Simulation summary

tetragonal MnNiAl [P4/nmm, No. 129] by PET-OMat-S (machine-learned potential) -> E$_{form}$ -0.36 eV per atom
orthorhombic HRhS$_{2}$ [Pmn2$_{1}$, No. 31] by r²SCAN+rVV10 -> E$_{form}$ -0.48 eV per atom
monoclinic Sr$_{4}$P$_{3}$N [Cm, No. 8] by PET-OMAD-S (machine-learned potential) -> E$_{form}$ -0.81 eV per atom
tetragonal CsKRb$_{2}$Mg$_{4}$P$_{4}$ [I4mm, No. 107] by AM05 -> E$_{form}$ -0.59 eV per atom
MgCd3SeTe3 [R3m] by LDA (remark: doubtful: it includes the strain energy of another functional's geometry) -> E$_{form}$ -0.52 eV per atom
rhombohedral RbRhS$_{2}$ [R$\bar{3}$m, No. 166] by SevenNet-0 (machine-learned potential) -> E$_{form}$ -0.67 eV per atom
A15 Mo$_{3}$Sn by optB88-vdW -> E$_{form}$ 0.14 eV per atom
ScTaTi2P2 [I4mm] by r²SCAN-L -> E$_{form}$ -0.99 eV per atom
In2Al2N3Sb [Cm] by PBEsol -> E$_{form}$ -0.28 eV per atom
Zr3In3Al2 [P-62m] by optB88-vdW (remark: doubtful: it includes the strain energy of another functional's geometry) -> E$_{form}$ -0.30 eV per atom
monoclinic InAl$_{4}$Sb$_{5}$ [Cm, No. 8] by SevenNet-l3i5 (machine-learned potential) -> E$_{form}$ -0.16 eV per atom
monoclinic K$_{2}$CdGeS$_{4}$ [C2, No. 5] by r2SCAN -> E$_{form}$ -1.03 eV per atom
Ga3BNAs3 [Pmm2] by HSE06 -> E$_{form}$ -0.12 eV per atom
Ca2Ag3La [P4/mmm] by PBEsol -> E$_{form}$ -0.27 eV per atom
tetragonal LaMg$_{4}$Ge$_{3}$ [P4/mmm, No. 123] by PET-OMAD-S (machine-learned potential) -> E$_{form}$ -0.42 eV per atom
monoclinic BaSrBiSbO$_{6}$ [Cm, No. 8] by HSE06 -> E$_{form}$ -2.08 eV per atom